| Compound | Symmetry | System | Theory | Remark | Result |
|---|---|---|---|---|---|
| trigonal CsGeSbBr6(11-20) surface | P312, trigonal | 7.2 Å film | PBEsol | - | electron affinity 3.5 eV |
| monoclinic In5GaP4As2 | Cm, monoclinic | - | HSE06 | - | mean distance from In to its 4 nearest neighbours 2.575 Å |
| rhombohedral InGa4PSb4(11-20) surface | R3m, rhombohedral | 6.4 Å film | PET-OMat-S (machine-learned potential) | - | surface energy 0.4 J/m² |
| cubic Mg2YAg | F-43m, cubic | neutral interstitial C atom, 32-atom cell, from the pure elements | HSE06 | doubtful: it includes the strain energy of another functional's geometry | formation energy 1.4 eV |
| tetragonal CoPtNi6 | P4/mmm, tetragonal | neutral antisite Pt on the Ni sublattice (next to 4 Co and 8 Ni), 32-atom cell | PBEsol | - | density of states within about 0.4 eV of the Fermi level 1.388 states/eV per atom; spin polarisation near the Fermi level -56.92 %; net spin moment of the cell 23.22 μB; largest spin moment on one atom 1.796 μB |
| AlGa5Si6P6 | Cm | - | PBEsol | - | theoretical band gap 0.9 eV |
| RbBeCl3 | Cmc21 | - | r2SCAN | - | volume 27 Å³ per atom |
| monoclinic Ta5Cu | C2/m, monoclinic | - | SevenNet-l3i5 (machine-learned potential) | doubtful: it relaxed to a cell whose proportions differ from the given one's by over 8%; without LO-TO splitting | highest zone-center phonon 170 cm⁻¹ |